{"formula": "yttrium disulfide", "sg": "No. 14", "case": "(0 0 1) surface plane, 11.6 Å film", "xc": "TM", "ionization potential [eV]": 5.36}
{"formula": "LaPdIn2", "sg": "Cmcm", "case": "(001) surface, 18.7 Å film", "xc": "HSE06 hybrid DFT", "computed electronic band gap [eV]": 0.00}
{"formula": "Mg3Sn5O8", "sg": "No. 6", "case": "neutral Sn-site vacancy (site 3 of 5), 32-atom cell", "xc": "HSE06+D3(BJ)", "computed width of the largest electronic gap close to E_F [eV]": 0.839, "computed HOMO-LUMO energy gap ΔE_HL [eV]": 0.000}
{"formula": "Pd4NiAl5", "sg": "No. 123", "case": "(1 1 0) surface plane, 6.3 Å film", "xc": "HSE06 hybrid DFT", "workfunction [eV]": 4.77}
{"formula": "MnFe4Pt3Ni4", "sg": "No. 47", "case": "neutral Fe-site vacancy (site 1 of 3), 48-atom cell", "xc": "r2SCAN+rVV10", "near-Fermi-level density of states (DOS, window half-width ≈ 0.4 eV) [states/eV per atom]": 0.571, "spin polarization around the Fermi energy [%]": -50.28, "net magnetic moment of the simulation cell (spin only) [Bohr magnetons]": 79.45, "largest atomic spin magnetic moment [Bohr magnetons]": 3.978}
{"formula": "Ta5Ni8", "sg": "No. 166", "case": "(10-11) surface plane, 8.1 Å film", "xc": "r2SCAN+rVV10", "surface energy γ [J m-2]": 3.04}
{"formula": "CaMg2Rh", "sg": "Pnma", "case": "(010) surface, 7.8 Å film", "xc": "r2SCAN+SOC", "workfunction [eV]": 3.24}
{"formula": "scandium oxyiodide", "sg": "No. 12", "xc": "r2SCAN+D3(BJ)", "harmonic average of the effective mass of holes over crystal directions [m_e]": 0.716}
{"formula": "UAsS", "sg": "No. 129", "case": "(1 0 0) surface plane, 9.5 Å film", "xc": "HISS", "net spin moment [Bohr magnetons per atom]": 0.83}
{"formula": "Sr3Ta2O7", "sg": "I4/mmm", "xc": "DFT (PBEsol)", "near-Fermi-level density of states (DOS, window half-width ≈ 0.4 eV) [states/eV per atom]": 0.217}
{"formula": "Y2GaSi2", "sg": "No. 71", "xc": "PET-OMAD-S (machine-learned potential)", "formation energy [eV per atom]": -0.78}
{"formula": "Rb8Sn4Te19I", "sg": "No. 8", "xc": "vdW-DF-cx", "computed HOMO-LUMO energy gap ΔE_HL [eV]": 0.000}
{"formula": "ordered Hf0.8Zr0.2S2", "sg": "No. 12", "xc": "optB88-vdW", "computed width of the largest electronic gap close to E_F [eV]": 0.990, "computed HOMO-LUMO energy gap ΔE_HL [eV]": 0.990}
{"formula": "strontium peroxide", "sg": "No. 71", "case": "(1 1 0) surface plane, 9.1 Å film", "xc": "GW (G0W0@r2SCAN)", "remark": "doubtful", "computed electronic band gap [eV]": 5.04}
{"formula": "CoPtCu", "sg": "No. 107", "case": "(1 0 0) surface plane, 6.7 Å film", "xc": "DFT (PBEsol)", "net spin moment [Bohr magnetons per atom]": 0.71}
{"formula": "ordered Mg0.25Zn0.75Se0.5Te0.5", "sg": "No. 156", "case": "Al at the Zn position (next to 1 Se and 3 Te), 1 in 12", "xc": "DFT-LDA", "remark": "doubtful: it includes the strain energy of another functional's geometry", "substitution energy E_sub [eV]": 0.78}
{"formula": "AuIn", "sg": "P21/m", "case": "neutral In vacancy, 24-atom cell, Au-rich", "xc": "DFT (PBEsol)", "remark": "doubtful: it relaxed to a cell whose proportions differ from the given one's by over 8%", "defect formation enthalpy ΔH_f [eV]": 0.94}
{"formula": "Cd3S2Te", "sg": "No. 156", "case": "(11-20) surface plane, 8.5 Å film", "xc": "r2SCAN+rVV10", "EA [eV]": 4.07}
{"formula": "Mn2Ge", "sg": "No. 139", "case": "(0 0 1) surface plane, 12.3 Å film", "xc": "DFT (PBEsol)", "near-Fermi-level density of states (DOS, window half-width ≈ 0.2 eV) [states/eV per atom]": 0.904, "spin polarization around the Fermi energy [%]": 25.71, "largest atomic spin magnetic moment [Bohr magnetons]": 2.510}
{"formula": "Nb3Au", "sg": "No. 223", "case": "Ge at the Au position, 1 in 8", "xc": "HSE12s", "near-Fermi-level density of states (DOS, window half-width ≈ 0.4 eV) [states/eV per atom]": 0.929}
{"formula": "VPt3", "sg": "No. 221", "case": "Al at the Pt position, 1 in 24", "xc": "DFT (PBEsol)", "substitution energy E_sub [eV]": -0.92}
{"formula": "Y3C2", "sg": "No. 166", "xc": "HSE06 hybrid DFT", "remark": "doubtful: it includes the strain energy of another functional's geometry", "formation energy [eV per atom]": -0.40}
{"formula": "ScGaIn6Al2N10", "sg": "C2", "xc": "HSE12s", "computed electronic band gap [eV]": 1.74}
{"formula": "Cs3SnBi3", "sg": "No. 1", "xc": "r2SCAN meta-GGA", "density [g/cm³]": 5.606, "mean nearest-neighbour (NN) spacing [Å]": 3.415, "mean interatomic distance between bismuth and its 2 nearest neighbouring atoms [Å]": 3.030}